Within hybrid DFT (HSE06), tetragonal Ti2CuIn [P4/mmm] is found to have an electronic density of states near the Fermi level (within about 0.2 eV) of 0.453 states/eV per atom, a spin polarisation of the electronic states near the Fermi level of 15.35 % and a largest local magnetic moment (spin contribution) of 0.920 Bohr magnetons.